Computed values

We ran PBEsol + non-self-consistent spin-orbit coupling on rescaled r2SCAN geometries on an isolated 1.75 nm thick (112) slab of niobium phosphide [I41md] (asymmetric slab of 16 atomic layers, Nb-terminated top surface, T = 300 K, transport along [1-10]) (remark: not checked against measurements; functionals differ widely on its moments) and found that its ballistic conductance per width (Fermi level shifted by -0.2 eV) is 3.81 G₀/nm, its ballistic conductance per width (Fermi level shifted by -0.1 eV) is 3.64 G₀/nm, its ballistic conductance per width (Fermi level shifted by +0.1 eV) is 3.79 G₀/nm and its ballistic conductance per width (Fermi level shifted by +0.2 eV) is 4.36 G₀/nm.
We ran HSE06 on r2SCAN geometries on an O atom (bonded to 2 Ga and 1 Zn; 3.02 Å from the defect) at an O vacancy holding one H (charge +1; as H on metal; the missing O was bonded to 1 In and 2 Ga; nearest metals Ga at 2.1 Å, In at 2.5 Å, Ga at 2.6 Å, Ga at 3.2 Å and Ga at 3.4 Å) in In-Ga-Zn oxide (amorphous, 1:4:1 metal atomic ratio) (remark: such values missed their lab check; a learned potential made the glass) and found that its quadrupole coupling C_Q of ¹⁷O is 4.84 MHz.